Simulation summary

When an O atom (of a hydroxyl; neighbours Ga at 1.83 Å (which has 4 O), Zn at 1.98 Å (4 O); H at 1.002 Å; 1.0 Å from the defect) at an O vacancy holding two H (charge +2; as one H on metal and a hydroxyl; the missing O was bonded to 2 Ga and 1 Zn; nearest metals Ga at 1.9 Å, Ga at 1.9 Å, Ga at 2.9 Å, Zn at 3.0 Å and Zn at 3.3 Å) in a-GaZnO (Ga:Zn = 1:2) is calculated with HSE06 ΔSCF on r2SCAN geometries (remark: a learned potential made the glass; without the cell's charged background, about 0.2 eV higher per unit of positive charge), the core-level O 1s binding-energy shift (relative to its element's mean in the defect-free film) is 1.17 eV.
When an O atom (neighbours Ga at 1.78 Å (which has 4 O), Ga at 1.83 Å (5 O)) in Ga2O3 (amorphous) (sample 7, generated by quenching, no defect introduced) is calculated with HSE06 ΔSCF on r2SCAN geometries (remark: not checked against measurements; a learned potential made the glass), the core-level O 1s binding-energy shift (relative to its element's mean in the defect-free film) is -0.40 eV.
We ran HSE06 ΔSCF on r2SCAN geometries on an O atom (neighbours Zn at 1.95 Å (which has 4 O), Zn at 1.98 Å (4 O), In at 2.09 Å (5 O), In at 2.21 Å (5 O)) in amorphous In-Zn oxide (In:Zn = 1:2) (defect-free, quenched sample 3) (remark: not checked against measurements; a learned potential made the glass) and found that its core-level O 1s binding-energy shift (relative to its element's mean in the defect-free film) is 0.09 eV.
We ran r2SCAN ΔSCF on HSE06 geometries on an O atom (bonded to 1 H at 0.99 Å, 1 Zn at 2.05 Å and 1 In at 2.15 Å; bonded to the added H; 3.4 Å into the amorphous InGaZn4O7 from the interface) at an O vacancy with added NH (charge +6; 1.6 Å into the amorphous InGaZn4O7 from the interface) in a stack of amorphous HfO2/amorphous InGaZn4O7 heterostructure (remark: atoms' shifts narrowly missed their lab check; one small model of the interface; includes a wider rearrangement of the stack; an unsure alignment; atoms move off their sites; the passivant doesn't stay bonded at the defect) and found that its core-level O 1s binding-energy shift (relative to the mean line inside the amorphous InGaZn4O7 without the defect) is 1.12 eV.
We ran HSE06 ΔSCF on r2SCAN geometries on C on O's site next to Ti on Hf's site in HfZrO4 (Pc) (polar orthorhombic phase, Hf and Zr in alternate (001) planes, charge +2, on the O site with 2 Hf at 2.04 to 2.13 Å and 1 Zr at 2.17 Å, atom: O with 1 C at 1.46 Å, 1 Ti at 2.03 Å, 1 Zr at 2.35 Å and 1 Hf at 2.64 Å, 1.5 Å from the defect) (remark: such values missed their lab check) and found that its core-level O 1s binding-energy shift (relative to the same site in the perfect crystal) is 1.81 eV and its core-level O 1s binding-energy shift (relative to the mean over O's sites in the perfect crystal) is 1.57 eV.
When an O atom (bonded to 1 H at 0.97 Å and 3 Ga at 1.92 to 2.21 Å; bonded to the added H; 5.8 Å into the β-Ga2O3 from the interface) at an O vacancy with added 2 H (charge +2; 2.4 Å into the β-Ga2O3 from the interface) in a stack of amorphous Al2O3 on β-Ga2O3(-201) is calculated with r2SCAN ΔSCF on HSE06 geometries (remark: atoms' shifts narrowly missed their lab check; one small model of the interface; the glass has partly ordered), the core-level O 1s binding-energy shift (relative to the same atom without the defect) is 2.82 eV.
We ran r2SCAN ΔSCF on an O atom (neighbours Zn at 1.90 Å (which has 4 O), Zn at 2.08 Å (4 O), In at 2.17 Å (5 O), In at 2.47 Å (5 O); 2.8 Å from the defect) at interstitial H (charge -1; as H on metal; nearest metals In at 1.9 Å, In at 2.0 Å, Zn at 2.9 Å, In at 3.1 Å and In at 3.1 Å) in amorphous In-Zn oxide (In:Zn = 2:1) (remark: not checked against measurements; a learned potential made the glass; usually not the lowest form at this charge; without the cell's charged background, about 0.2 eV higher per unit of positive charge) and found that its core-level O 1s binding-energy shift (relative to its element's mean in the defect-free film) is -0.69 eV.
When an O atom (bonded to 2 Si at 1.62 to 1.66 Å with an angle of 129°; 5.2 Å from the defect's centre; 0.8 Å into the amorphous SiO2 from the interface) at interstitial H (charge 0; spin moment 1 μB; 0.9 Å into the amorphous SiO2 from the interface) in a stack of film of SiO2 on (001) Si0.75Ge0.25 fully strained to Si is calculated with r2SCAN ΔSCF on HSE06 geometries (remark: atoms' shifts narrowly missed their lab check; one small model of the interface; the alloy is an ordered stand-in; the mean of any spin-split line), the core-level O 1s binding-energy shift (relative to the same atom without the defect) is -0.06 eV.
We ran r2SCAN ΔSCF on HSE06 geometries on an O atom (bonded to 2 Si at 1.62 to 1.64 Å with an angle of 153°; 1.9 Å from the defect's centre; 1.0 Å into the amorphous SiO2 from the interface) at a Si vacancy (charge -1; spin moment 1 μB; 0.9 Å into the Si from the interface) in a stack of SiO2/Si(111) (remark: atoms' shifts narrowly missed their lab check; one small model of the interface; the mean of any spin-split line; the carrier is trapped on other atoms nearby) and found that its core-level O 1s binding-energy shift (relative to the same atom without the defect) is -0.24 eV.
When an O atom (in C3H9O4Si; bonded to C and Si; accepting an H bond from O) of the adsorbed product of the step O-SiMe2(OMe)* + O3 → O-SiMe(OMe)(OOOMe)* (earlier: SiMe2(OMe)2 binds at O-H and loses OMe as MeOH) on OH-terminated α-cristobalite SiO2(101) bearing 4.9 single Si–OH groups per square nanometer (at a coverage of 0.61/nm²) is calculated with r2SCAN ΔSCF on r2SCAN+rVV10 geometries (remark: not checked against measurements; the product may have lower forms), the core-level O 1s binding-energy shift (relative to O bonded to C and Si in gaseous SiMe2(OMe)2) is 0.83 eV, the initial-state part of the O 1s shift (relative to O bonded to C and Si in gaseous SiMe2(OMe)2) is 1.49 eV and the final-state (screening) part of the O 1s shift (relative to O bonded to C and Si in gaseous SiMe2(OMe)2) is -0.66 eV.
We ran r2SCAN ΔSCF on HSE06 geometries on an O atom (bonded to 2 Si at 1.61 to 1.65 Å with an angle of 148°; 2.2 Å from the defect's centre; 1.1 Å into the amorphous SiO2 from the Si0.5Ge0.5/SiO2 interface at the channel's upper face) at an O vacancy (charge 0; 0.1 Å into the amorphous SiO2 from the Si0.5Ge0.5/SiO2 interface at the channel's upper face) in a stack of HfO2/SiO2 gate stack on Si0.5Ge0.5(001) biaxially strained to Si (remark: atoms' shifts narrowly missed their lab check; one small model of the interface; the alloy is an ordered stand-in) and found that its core-level O 1s binding-energy shift (relative to the mean line inside the amorphous SiO2 on the channel's upper face without the defect) is -0.67 eV.
When an O atom (bonded to H and C; donating an H bond to O) of intact adsorbed acetylacetone (enol) on bare In0.5Ga0.5As(110) (coverage 0.69 per nm²) is calculated with HSE06 ΔSCF on r2SCAN+rVV10 geometries (remark: not checked against measurements; the alloy is an ordered stand-in; less sure, as electrons probably drifted into a level that the hole pulls down), the core-level O 1s binding-energy shift (relative to O bonded to H and C in gaseous Hacac) is -0.10 eV.
When an O atom (of a hydroxyl; neighbours Ga at 1.90 Å (which has 5 O), In at 2.19 Å (5 O); H at 0.981 Å; 0.98 Å from the defect) at interstitial H (charge -1; as a hydroxyl; nearest metals Ga at 2.3 Å, Ga at 2.4 Å, In at 2.6 Å, In at 2.8 Å and Ga at 3.0 Å) in a-InGaO (In:Ga = 2:1) is calculated with LAK ΔSCF on r2SCAN geometries (remark: a learned potential made the glass; it may ionize in a larger cell; metals trap two of the electrons, and in HSE06 such forms are almost never as stable as charge +1; includes a lasting rearrangement of the glass; without the cell's charged background, about 0.2 eV higher per unit of positive charge), the core-level O 1s binding-energy shift (relative to its element's mean in the defect-free film) is 0.39 eV.
When an O atom (bonded to 2 Si at 1.62 Å with an angle of 148°; 3.3 Å from the defect's centre; 2.5 Å into the amorphous SiO2 from the Si0.75Ge0.25/SiO2 interface at the channel's upper face) at a Si dangling bond (backed by one Ge, one O and one Si) with added NH2 (charge 0; 0.3 Å into the amorphous SiO2 from the Si0.75Ge0.25/SiO2 interface at the channel's upper face) in a stack of HfO2/SiO2 gate stack on Si0.75Ge0.25(001) biaxially strained to Si is calculated with PBEsol ΔSCF on HSE06 geometries (remark: atoms' shifts narrowly missed their lab check; one small model of the interface; the alloy is an ordered stand-in), the core-level O 1s binding-energy shift (relative to the mean line inside the amorphous SiO2 on the channel's upper face without the defect) is 0.11 eV, the initial-state part of the O 1s shift (relative to the mean line inside the amorphous SiO2 on the channel's upper face without the defect) is 0.14 eV and the final-state (screening) part of the O 1s shift (relative to the mean line inside the amorphous SiO2 on the channel's upper face without the defect) is -0.03 eV.
When an O atom (neighbours Zn at 1.90 Å (which has 3 O), Zn at 1.97 Å (4 O), Zn at 2.02 Å (4 O), Zn at 2.05 Å (4 O); 2.74 Å from the defect) at an O vacancy (charge +2; the missing O was bonded to 1 Ga and 3 Zn; nearest metals Zn at 2.3 Å, Zn at 2.5 Å, Zn at 2.6 Å, Ga at 2.8 Å and Zn at 3.2 Å) in amorphous multicomponent oxide with In, Ga and Zn cations in a mole ratio of 1:3:6 is calculated with r2SCAN ΔSCF (remark: not checked against measurements; a learned potential made the glass; includes a lasting rearrangement of the glass; without the cell's charged background, about 0.2 eV higher per unit of positive charge), the core-level O 1s binding-energy shift (relative to its element's mean in the defect-free film) is 0.58 eV.
When the O atom (of those within 4 Å) whose 1s level changes most at interstitial H (charge -1) in amorphous In-Ga oxide (In:Ga = 1:5) is calculated with HSE06 ΔSCF on r2SCAN geometries (remark: not checked against measurements; a learned potential made the glass; without the cell's charged background, about 0.2 eV higher per unit of positive charge; some sites include a lasting rearrangement of the glass; most sites probably have a lower form), the core-level O 1s binding-energy shift (relative to its element's mean in the defect-free film, mean over 32 sites) is -0.31 eV, the core-level O 1s binding-energy shift (relative to its element's mean in the defect-free film, lowest of 32 sites) is -1.23 eV, the core-level O 1s binding-energy shift (relative to its element's mean in the defect-free film, highest of 32 sites) is 0.54 eV, the core-level O 1s binding-energy shift (relative to its element's mean in the defect-free film, mean over the 14 sites where it's bonded to 3 Ga) is -0.16 eV, the core-level O 1s binding-energy shift (relative to its element's mean in the defect-free film, mean over the 3 sites where it's bonded to 2 In and 1 Ga) is -0.50 eV and the core-level O 1s binding-energy shift (relative to its element's mean in the defect-free film, mean over the 8 sites where it's bonded to 1 In and 2 Ga) is -0.43 eV.
We ran PBEsol ΔSCF on r2SCAN+rVV10 geometries on an O atom (in Cl2HOTi; bonded to H and Ti, and to Ti of the surface) of the adsorbed product of the step O-TiCl3* + H2O → O-TiCl2(OH)* + HCl (earlier: TiCl4 binds at O-H and loses Cl as HCl) on (001)-oriented anatase TiO2 after surface hydroxylation (4.7 × 10¹⁴ terminal OH groups/cm²) (at a coverage of 0.78/nm²) (remark: its lab check passed, but had no case like this; the real surface's full reconstruction is left out; the product may have lower forms) and found that its core-level O 1s binding-energy shift (relative to the substrate's own line) is 1.62 eV.
When an O atom (bonded to 1 Si at 1.64 Å, 1 Hf at 2.21 Å and 1 Zr at 2.21 Å; 4.5 Å from the defect's centre; 0.9 Å into the amorphous Hf0.5Zr0.5O2 from the interface) at an O vacancy (charge 0; 3.1 Å into the amorphous SiO2 from the interface) in a stack of amorphous Hf0.5Zr0.5O2/amorphous SiO2 heterostructure is calculated with PBEsol ΔSCF on HSE06 geometries (remark: atoms' shifts narrowly missed their lab check; one small model of the interface), the core-level O 1s binding-energy shift (relative to the same atom without the defect) is -0.02 eV, the initial-state part of the O 1s shift (relative to the same atom without the defect) is 0.01 eV and the final-state (screening) part of the O 1s shift (relative to the same atom without the defect) is -0.03 eV.
When Ga on Si's site next to interstitial O in zinc-blende SiGe (F-43m) (an ordered alloy, charge -1, atom: O with 1 Si at 1.61 Å and 1 Ge at 1.82 Å, part of the defect) is calculated with HSE06 ΔSCF on r2SCAN geometries (remark: such values missed their lab check; one k-point can split like atoms by about 0.3 eV), the core-level O 1s binding-energy shift (relative to interstitial O at charge 0) is -0.39 eV.
When an O atom (in CHO2; bonded to C, and to La of the surface; accepting 3 H bonds from O) of reacted HCOOH (split into CHO2 (on La) and H (on O)) on hexagonal La2O3(0001) hydroxylated to 10.0 OH groups/nm² (at a coverage of 0.83/nm²) is calculated with PBEsol ΔSCF on r2SCAN+rVV10 geometries (remark: its lab check passed, but had no case like this; one of several forms of this termination; the surface is metastable, as it has a lower form; the substrate's O line converged slowly; other products may be lower; a little less sure, as it converged slowly), the core-level O 1s binding-energy shift (relative to the substrate's own line) is 2.95 eV.
When an O atom (bonded to 1 Ga at 2.05 Å, 2 Zn at 2.05 to 2.13 Å and 1 In at 2.09 Å; 2.9 Å from the defect's centre; 6.2 Å into the amorphous InGaZnO4 from the interface) at an O vacancy with added F (charge +1; 3.5 Å into the amorphous InGaZnO4 from the interface) in a stack of amorphous InGaZnO4 with an amorphous SiO2 overlayer (model #2) is calculated with r2SCAN ΔSCF on HSE06 geometries (remark: atoms' shifts narrowly missed their lab check; one small model of the interface), the core-level O 1s binding-energy shift (relative to the same atom without the defect) is 0.54 eV.
We ran r2SCAN ΔSCF on HSE06 geometries on an O atom (bonded to 1 Al at 1.74 Å and 2 Hf at 2.09 to 2.32 Å; 2.6 Å from the defect's centre; 1.0 Å into the amorphous HfO2 from the interface) at an O vacancy with added H (charge -1; 0.3 Å into the amorphous HfO2 from the interface) in a stack of amorphous HfO2/amorphous Al2O3 heterostructure (remark: atoms' shifts narrowly missed their lab check; one small model of the interface; includes a wider rearrangement of the stack) and found that its core-level O 1s binding-energy shift (relative to the mean line inside the amorphous HfO2 without the defect) is 0.15 eV.
When an O atom (bonded to 1 Al at 1.76 Å and 2 Zr at 2.04 to 2.24 Å; 2.0 Å from the defect's centre; 0.6 Å into the amorphous Al2O3 from the interface) at an O vacancy (charge +2; 2.0 Å into the amorphous Al2O3 from the interface) in a stack of amorphous ZrO2/amorphous Al2O3 heterostructure is calculated with PBEsol ΔSCF on HSE06 geometries (remark: atoms' shifts narrowly missed their lab check; one small model of the interface; includes a wider rearrangement of the stack), the core-level O 1s binding-energy shift (relative to the same atom without the defect) is 0.10 eV, the initial-state part of the O 1s shift (relative to the same atom without the defect) is 0.16 eV and the final-state (screening) part of the O 1s shift (relative to the same atom without the defect) is -0.06 eV.
When an O atom (bonded to C and Al, and to Al of the surface) of intact adsorbed AlMe2(OiPr) on pristine Al(111) (at a coverage of 0.91/nm²) is calculated with RPBE ΔSCF on r2SCAN+rVV10 geometries (remark: not checked against measurements), the core-level O 1s binding-energy shift (relative to O bonded to C and Al in gaseous AlMe2(OiPr), after adding the adsorbate-free surface's work function) is -0.60 eV.
We ran LAK ΔSCF on r2SCAN geometries on an O atom (neighbours Zn at 2.03 Å (which has 4 O), In at 2.12 Å (5 O), In at 2.20 Å (6 O), In at 2.38 Å (5 O); 3.1 Å from the defect) at an O vacancy holding one H (charge +1; as H on metal; the missing O was bonded to 3 In; nearest metals In at 1.9 Å, In at 2.0 Å, In at 2.1 Å, In at 3.6 Å and In at 3.7 Å) in amorphous In-Zn oxide (In:Zn = 5:1) (remark: not checked against measurements; a learned potential made the glass; without the cell's charged background, about 0.2 eV higher per unit of positive charge) and found that its core-level O 1s binding-energy shift (relative to its element's mean in the defect-free film) is 0.21 eV.
We ran LAK ΔSCF on r2SCAN geometries on an O atom (neighbours Ga at 1.89 Å (which has 4 O), Zn at 2.01 Å (4 O), Zn at 2.15 Å (3 O), In at 2.21 Å (6 O); 2.66 Å from the defect) at interstitial H (charge -1; as H on metal; nearest metals Zn at 1.6 Å, Zn at 1.7 Å, In at 3.1 Å, In at 3.4 Å and Zn at 3.4 Å) in amorphous multicomponent oxide with In, Ga and Zn cations in a mole ratio of 5:1:6 (remark: not checked against measurements; a learned potential made the glass; usually not the lowest form at this charge; includes a lasting rearrangement of the glass; without the cell's charged background, about 0.2 eV higher per unit of positive charge) and found that its core-level O 1s binding-energy shift (relative to its element's mean in the defect-free film) is 0.58 eV.
When an O atom (neighbours Ga at 1.90 Å (which has 4 O), Ga at 1.94 Å (4 O), Ga at 2.03 Å (6 O), In at 2.38 Å (6 O); 3.9 Å from the defect) at an O vacancy (charge +2; the missing O was bonded to 3 Ga; nearest metals Ga at 2.2 Å, Ga at 2.2 Å, Ga at 2.8 Å, Ga at 2.9 Å and Ga at 3.5 Å) in a-InGaO (In:Ga = 1:1) is calculated with LAK ΔSCF on r2SCAN geometries (remark: not checked against measurements; a learned potential made the glass; without the cell's charged background, about 0.2 eV higher per unit of positive charge), the core-level O 1s binding-energy shift (relative to its element's mean in the defect-free film) is 1.14 eV.
We ran LAK ΔSCF on r2SCAN geometries on an O atom (neighbours In at 2.09 Å (which has 5 O), In at 2.14 Å (5 O), Zn at 2.21 Å (4 O), In at 2.21 Å (5 O); 2.48 Å from the defect) at an O vacancy with one H 2.9 Å away (charge -1; as H on metal; the missing O was bonded to 2 In, 1 Ga and 1 Zn; the metals nearest to the vacant site are Ga at 1.4 Å, In at 2.0 Å, In at 2.2 Å, Zn at 2.4 Å and Ga at 3.2 Å) in amorphous multicomponent oxide with In, Ga and Zn cations in a mole ratio of 3:1:1 (remark: not checked against measurements; a learned potential made the glass; the structure isn't a minimum in HSE06; it may ionize in a larger cell; metals trap two of the electrons, and in HSE06 such forms are almost never as stable as charge +1; without the cell's charged background, about 0.2 eV higher per unit of positive charge) and found that its core-level O 1s binding-energy shift (relative to its element's mean in the defect-free film) is -0.31 eV.
When an O atom (bonded to 2 Si at 1.64 to 1.65 Å with an angle of 141°; 2.0 Å from the defect's centre; at the Si/SiO2 interface at the channel's lower face) at a Si dangling bond (backed by two Si and one O) with added F (charge 0; 0.2 Å into the amorphous SiO2 from the Si/SiO2 interface at the channel's lower face) in a stack of La-doped HfO2/SiO2 on Si(001) is calculated with HSE06 ΔSCF (remark: atoms' shifts narrowly missed their lab check; one small model of the interface), the core-level O 1s binding-energy shift (relative to the same atom without the defect) is 0.16 eV.
When an O atom (bonded to 3 Al at 1.74 to 1.79 Å; 2.9 Å from the defect's centre; 1.2 Å into the amorphous Al2O3 from the interface at the N face (000-1) of Al0.25Ga0.75N) at an N dangling bond (backed by three Al) with S in place of the N (charge 0; 0.7 Å into the Al0.25Ga0.75N from the interface at the N face (000-1) of Al0.25Ga0.75N) in a stack of Al2O3/Al0.25Ga0.75N(0001) is calculated with PBEsol ΔSCF on HSE06 geometries (remark: atoms' shifts narrowly missed their lab check; one small model of the interface; the glass has partly ordered), the core-level O 1s binding-energy shift (relative to the same atom without the defect) is -0.17 eV, the initial-state part of the O 1s shift (relative to the same atom without the defect) is -0.20 eV and the final-state (screening) part of the O 1s shift (relative to the same atom without the defect) is 0.03 eV.
When an O atom (in C3H7O; bonded to C, and to Zr of the surface) of reacted Ti(OiPr)4 (split into C9H21O3Ti (on O and Zr) and C3H7O (on Zr)) on bare (-111) surface of monoclinic ZrO2 (at a coverage of 0.56/nm²) is calculated with HSE06 ΔSCF on r2SCAN+rVV10 geometries (remark: not checked against measurements; other products may be lower), the core-level O 1s binding-energy shift (relative to O bonded to C and Ti in gaseous Ti(OiPr)4) is -1.16 eV.
We ran r2SCAN ΔSCF on HSE06 geometries on an O atom (bonded to 1 Si at 1.64 Å and 1 Sb at 2.02 Å with an angle of 144°; bonded to the added Sb; 0.3 Å into the amorphous HfO2 from the interface) at a Si dangling bond (backed by two Si and one O) with Sb in place of the Si (charge 0; 0.1 Å into the Si from the interface) in a stack of HfO2/Si(001) (remark: atoms' shifts narrowly missed their lab check; one small model of the interface) and found that its core-level O 1s binding-energy shift (relative to the same atom without the defect) is -0.80 eV.